r²SCAN run on hexagonal CaMn6Ge6 (space group #191) finished: V/N = 14.7 A^3/atom
r2SCAN+U run on monoclinic V2F7 (space group #15) finished: elastic constant C11 = 118 GPa, elastic constant C12 = 21.7 GPa, elastic constant C13 = 39.5 GPa, elastic constant C22 = 11.9 GPa, elastic constant C23 = 17.0 GPa, elastic constant C33 = 121 GPa
r²SCAN run on cubic La2AgGa (space group #225) finished: E_f = -0.46 eV atom⁻¹
r2SCAN+rVV10 run on orthorhombic Y4Bi3P (space group #65) finished: absorption cross section per unit volume of a small sphere in water from 400 to 700 nm = 11 μm²/μm³, absorption cross section per unit volume of a small sphere in water from 700 to 1350 nm = 5.1 μm²/μm³